cubic diamond (C), Pd_{C} defect, μ_tot(q = -1) = 3 μB, μ_tot(q = -2) = 2 μB | DD-r²SCAN | transition level above valence band (-1/-2) 5.33 eV | transition level below conduction band (-1/-2) 0.26 eV
O vacancy near the interface of amorphous SiO2 on monolayer MoS2, 4.5 Å into the amorphous SiO2 from interface 1, total charge 0, reaction: Si-Si + H2O → Si-OH + H-Si | r²SCAN+rVV10 (remark: one path at one site in one model; may include a change elsewhere in the stack; the products have a lower arrangement; not checked against measurements) | reverse barrier 2.74 eV
initially bare Ag(111), after adsorbing 6.9 F per nm², 0.86 nm² cell | r²SCAN+rVV10 (remark: from a provisional projection) | mean F-Ag ICOHP (added F bonded to 3 Ag, in an fcc hollow) -0.90 eV | mean F-Ag bond order ICOBI (added F bonded to 3 Ag, in an fcc hollow) 0.12
single layer of NbOI2-type HfOI2, polar input structure, geometry optimized | r²SCAN+rVV10 (remark: not checked against measurements; it has no polar well) | valence band maximum relative to the vacuum above (at Γ) -5.880 eV | conduction band minimum relative to the vacuum above (at Γ) -4.363 eV
β-Ga2O3 [C2/m], Ca on Ga's site next to a vacancy of O, charge +1, on the Ga site with 4 O at 1.84 to 1.87 Å, the O site with 3 Ga at 1.84 to 1.94 Å and the Ga site with 6 O at 1.94 to 2.07 Å | r2SCAN meta-GGA (remark: such values missed their lab check) | initial-state O 1s binding-energy shift from the perfect crystal (one atom 1.8 Å from the defect's centre) 0.72 eV | initial-state O 1s binding-energy shift from the perfect crystal (one atom 2.3 Å from the defect's centre) 0.48 eV | initial-state O 1s binding-energy shift from the perfect crystal (one atom 2.6 Å from the defect's centre) 0.39 eV | initial-state O 1s binding-energy shift from the perfect crystal (one atom 2.9 Å from the defect's centre) -0.58 eV | initial-state O 1s binding-energy shift from the perfect crystal (one atom 3.1 Å from the defect's centre, the lower in value of 2 sorts there) -0.59 eV | initial-state O 1s binding-energy shift from the perfect crystal (one atom 3.1 Å from the defect's centre, the higher in value of 2 sorts there) 0.59 eV
Si segregant at the Al-terminated Ir(111)/α-Al2O3(0001) coincidence interface, minimum-energy interstitial site, 1 solute atom/0.77 nm², supercell matching 3:1 surface cells, rotation θ = 30°, ε(Al2O3) = -1.1%, -1.1% | r2SCAN meta-GGA (remark: not checked against measurements; an idealized interface, with no sites tried inside the Al2O3; the cell's two interfaces act on each other across the thin layer) | segregation energy from a substitutional site in bulk Ir (negative if bound) -1.55 eV
CH3OH* → CH2OH* + H* on Ru(10-15) already carrying 5.9 × 10¹⁴ C2H5/cm², 1.35 nm² surface supercell | rev-vdW-DF2 (remark: this method missed its lab check on clean surfaces' barriers; the layer has a lower arrangement that the search missed; the barrier may be too high, as the path starts above the reactants' lowest state; the layer rearranges into a higher form than its reference, and a lower one may exist; the search may have missed a lower arrangement of the layer) | activation barrier from the adsorbed reactant 1.12 eV | energy of the transition state relative to the gas-phase reactant 0.59 eV | energy of the transition state less that on the clean surface, both relative to the gas 1.20 eV
N substituting for O, with H added, near the a-SiO2/a-InGaZnO4 interface, in the amorphous InGaZnO4, 1.1 Å away from interface 2 | TASK (remark: one site in one model; one charge is only metastable; the glass itself may hold the carrier; the passivant doesn't stay bonded at the defect; includes a wider rearrangement of the stack; an unsure charge correction; the same calculation in HSE06 missed its lab check) | transition level above valence band of amorphous InGaZnO4 (+2/+1) -0.32 eV
wurtzite ZnO [P63mc], H_{i}–N_{O}, total spin moment of 1 μB in the +1 charge state and 0 μB in the 0 charge state, with a metastable structure in the +1 charge state | DD-r²SCAN | transition level above valence band (+1/0) 0.81 eV | transition level below conduction band (+1/0) 2.54 eV
fluorine adatom on tungsten (211) | transition-state theory on PBEsol (remark: the same calculation in r2SCAN+rVV10 missed its lab check on barriers) | rate per path of hopping in the second easiest direction (25 °C) 2.5e-12 s⁻¹ | rate per path of hopping in the second easiest direction (100 °C) 2.1e-07 s⁻¹ | rate per path of hopping in the second easiest direction (250 °C) 0.089 s⁻¹ | rate per path of hopping in the second easiest direction (400 °C) 120 s⁻¹
O diffusion into the Ir(100) surface, O coverage 1.7 × 10¹⁴ cm⁻², on-surface → subsurface (to 2.15 Å depth), lowest-energy site for each | r²SCAN+rVV10 + harmonic transition-state theory on rescaled rev-vdW-DF2 geometries and vibrations (remark: the same calculation in rev-vdW-DF2 missed its lab check; the real surface reconstructs, unlike this one) | log10 of the rate constant in s⁻¹ (200 °C) -23.8 | log10 of the rate constant in s⁻¹ (300 °C) -17.4 | log10 of the rate constant in s⁻¹ (400 °C) -13.0
amorphous InGaZnO4 with 6.9 OH per nm², band of the antisymmetric Ga-C stretch of CH3 bonded to Ga (one mode per cell) at the reacting site before the step O-GaMe2* + H2O → O-GaMe(OH)* + CH4 (earlier: GaMe3 binds at O-H and loses Me as CH4), 1.2 nm² cell | DFT (PBEsol) (remark: such values missed their lab check in r2SCAN+rVV10; one small patch, and a learned potential made the glass; noisy force constants) | harmonic wavenumber 589 cm-1
gaseous TiH(NHMe)3, name: hydridotris(methylamido)titanium | CCSD(T)//ωB97X-D3(BJ) (remark: not checked against measurements) | vertical ionization energy 8.74 eV | adiabatic ionization energy (the cation is rearranged) 6.50 eV | adiabatic electron affinity 0.21 eV | anion vertical detachment energy 0.76 eV
clean Pd(111), W atom (in C5O5W; bonded to 5 C, and to 2 Pd of the surface) of reacted W(CO)6 (split into C5O5W (on Pd) and CO (on Pd)), surface concentration Γ = 0.95 nm⁻² | r²SCAN on r²SCAN+rVV10 geometries (remark: other products may be lower) | Bader charge of W (ground state) 1.57 e | Bader charge of W (with the core hole, counting its charge) 1.19 e | adsorbate's gain of Bader electrons with the core hole (which overstates the charge transfer) 1.03
α-quartz SiO2(0001) surface with 9.7 geminal silanols/nm², band of the antisymmetric deformation of CH3 bonded to Si (6 modes per cell) at the reacting site after the step O-H* + SiMe3(NMe2) → O-SiMe3* + HNMe2, 1.4 nm² supercell | rev-vdW-DF2 (remark: such values missed their lab check in r2SCAN+rVV10; the product may have lower forms) | harmonic wavenumber (intensity-weighted mean) 1415 cm-1
Ge(100)-(2×1), with one Cl on each dimer atom, after replacing 0.8 Cl per nm² by F, removal of one surface atom as GeF(g), 1.28 nm² cell | rev-vdW-DF2//r²SCAN+rVV10 (remark: not checked against measurements; an upper bound) | removal energy (at the easiest site found, with any ligands taken from the surface) 3.78 eV
the aqueous oxidation of the Si-Si bond of Si(SiH3)2F-SiH3 (a cluster model of silicon) by H2O2 with F⁻, 3 further explicit waters, etchant at 1 mol/L, its parts already together, multistep oxidation | r²SCAN-D4/SMD//B3LYP-D4 (remark: this method missed its lab check) | Gibbs energy barrier at 25 °C (largest rise from the reactants or any minimum reached first) 22.3 kJ/mol | log10 of the Eyring rate per bond in s⁻¹ (25 °C, 1 mol/L of preassociated etchant) 8.9
bare Al(111), ordered monolayer of the sulfonic acid C8H18O3S (R-SO3H → RSO3* + ½ H2, R = octyl), 4.84 molecules per nm², 1 per cell | r²SCAN+rVV10 on rev-vdW-DF2 geometries (remark: not checked against measurements; a thicker slab binds a little more weakly) | reaction energy per molecule (from the uncoated surface and the gas, negative if favourable) -2.65 eV
the reaction NiCp(NO)* → Ni(NO)* + (Cp)* on Si-terminated NiSi2(111) precovered with 15.6 Si per nm², 1.15 nm² cell | rev-vdW-DF2 (remark: this method missed its lab check on clean surfaces' barriers; the surface itself rearranges; only an estimate, as no saddle converged) | activation barrier from the adsorbed reactant 1.08 eV | energy of the transition state relative to the gas-phase reactant -0.32 eV
gallium on the aluminum site near the Al2O3/GaN(0001) interface, GaN(0001)/a-Al2O3, Ga face, interface 1, 1.7 Å into a-Al2O3, site coordinated by 5 O | r2SCAN meta-GGA (remark: one site in one model; shallow levels aren't counted; includes a wider rearrangement of the stack) | stable charge across the gap of GaN 0.00 e
amorphous indium gallium zinc oxide with an atomic ratio of In:Ga:Zn = 1:3:6, O atom (bonded to 2 Ga and 1 Zn; 3.37 Å from the defect) at an O vacancy (charge 0; the missing O was bonded to 2 Ga and 1 Zn; nearest metals Ga at 1.0 Å, Ga at 2.0 Å, Zn at 2.4 Å, Zn at 3.1 Å and Zn at 3.6 Å) | r2SCAN meta-GGA (remark: not checked against measurements; a learned potential made the glass; with the core hole its sign may differ) | initial-state O 1s binding-energy shift (relative to its element's mean in the defect-free film) -0.39 eV | initial-state O 1s binding-energy shift (relative to the same atom without the defect) -0.22 eV
monoclinic (P21/c) HfO2 with Y on 6.25% of the cation sites and compensating vacancies on 1.56% of the O sites, with the dopants filling adjacent cation planes in turn, normal to the polar phase's b axis, stress-free, Hf30Y2O63 cell | r²SCAN+rVV10 | mean static permittivity (at fixed strain) 17.2 | lowest principal static permittivity (at fixed strain) 14.3 | middle principal static permittivity (at fixed strain) 18.0 | highest principal static permittivity (at fixed strain) 19.2
five-coordinate site of ScF3(100), ligand transfer F* + Ga(CH3)3 → CH3* + GaF(CH3)2, which hands CH3 to a top Sc atom (originally bonded to 5 F), surface unit cell of 1.62 nm² | rev-vdW-DF2//r²SCAN+rVV10 (remark: not checked against measurements) | adsorption energy before reaction (negative if bound) -1.02 eV | reaction energy (from the separated reactants to the separated products) 1.42 eV | reaction energy (from the separated reactants to the adsorbed products, before desorption) -0.01 eV | desorption energy of the gaseous product 1.43 eV
homogeneous gas reaction in which IrCl(CO)3 oxidatively adds SiH2Cl2 to afford Ir(SiH2Cl)Cl2(CO)3 | PW6B95-D3(BJ)//ωB97X-D3(BJ) (remark: the same calculation in ωB97M-V missed its lab check on activation energies) | activation enthalpy at 298 K (from separated reactants, singlet path) 101.9 kJ/mol
the reaction iPr-amd* → CH3CH(CH3)NCCH3* + CH3CH(CH3)N* on Al/Cu-terminated θ-CuAl2(101), iPr-amd: N,N'-diisopropylacetamidinate | rev-vdW-DF2 (remark: this method missed its lab check) | activation barrier from the adsorbed reactant 1.16 eV
missing O atom near the interface of amorphous La2O3 with amorphous SiO2, 1.2 Å into the amorphous SiO2 from interface 1, total charge 0, reaction: Si-Si + H2 → Si-H + H-Si | r²SCAN+rVV10 (remark: one path at one site in one model; may include a change elsewhere in the stack; not checked against measurements) | forward barrier 2.18 eV | reverse barrier 2.55 eV | reaction energy (final less initial state) -0.37 eV
gallium-doped diamond (Fd-3m, 3.12% of C sites substituted, 5.5×10²¹ cm⁻³), periodic dopants in charge state q = 0, undoped lattice parameters from r2SCAN, w/o SOC | HSE06 on r²SCAN geometries (remark: not checked against measurements; its carriers are neither clearly free nor bound; the valence band edge is ill-defined) | calculated mean energy of the impurity band in the gap (above the valence band edge) 0.39 eV | calculated bottom of the impurity band in the gap (above the valence band edge) -0.25 eV | calculated top of the impurity band in the gap (above the valence band edge) 1.13 eV | filling of the impurity band in the gap 57 % | share on Ga of the impurity band in the gap 21 % | share on Ga's neighbors of the impurity band in the gap 33 %
zinc-blende GaAs [F-43m], V_{Ga}–Si_{As}, charge -2, C3v symmetry, atom: the defect's Si, with 3 Ga as neighbours | r2SCAN meta-GGA (remark: a nearby empty level may soften the modes too much) | on-site force constant (stiffest axis, with all other atoms held) 11.7 eV/Å² | on-site force constant (middle axis, with all other atoms held) 11.7 eV/Å² | on-site force constant (softest axis, with all other atoms held) 2.29 eV/Å²
homogeneous gas reaction in which RhH(PF3)3 oxidatively adds Si2H6 to afford RhH(SiH3)2(PF3)3 | ωB97X-D3(BJ) | activation entropy at 298 K and 1 bar (from separated reactants, singlet path) -172.0 J/(mol K) | zero-point contribution to the activation enthalpy (from separated reactants, singlet path) 5.9 kJ/mol
hexagonal La2O3 [P-3m1], V_{O}–Al_{La}, charge -2, spin 1, on the O site with 4 La at a mean 2.39 Å, about C1 symmetry, nucleus: La with 7 O at 2.32 to 2.78 Å, 3.84 Å from the atom with the most spin | r²SCAN on HSE06 geometries (remark: hardly checked against measurements for such a metal; the ground state is unsure; probably depends on the cell's size; the orbital term is left out, and may be large; the isotropic part lacks core polarization) | isotropic ¹³⁹La hyperfine coupling a 17.3 MHz | axial ¹³⁹La hyperfine coupling b (A∥ = a + 2b) -0.33 MHz
first intermediate in the aqueous oxidation of the Si-P bond of SiH2(OH)-PH2 (a cluster model of phosphorus-doped silicon) by H2SO5, 3 further explicit waters, etchant at 1 mol/L, its parts already together, multistep oxidation; at this point: with the bond whole after the oxidant has split | ωB97M-V/SMD//B3LYP-D4 | Si-P Wiberg bond order (bond to the leaving group) 0.79 | intrinsic atomic orbital charge on the central Si 1.03 e | intrinsic atomic orbital charge on the leaving P 0.94 e
Al0.25Ga0.75N grown pseudomorphically on GaN(0001), Ga atom (bonded to 3 N at 1.97 to 2.08 Å and 1 Ga at 2.67 Å; 1.8 Å from the defect's centre; 3.5 Å into the GaN from the interface at the Ga face (0001) of GaN) at an N vacancy (charge -1; 4.2 Å into the GaN from the interface at the Ga face (0001) of GaN) in a stack | HSE06 ΔSCF (remark: atoms' shifts narrowly missed their lab check; one small model of the interface; the alloy is an ordered stand-in) | core-level Ga 2p binding-energy shift (relative to the same atom without the defect) -0.86 eV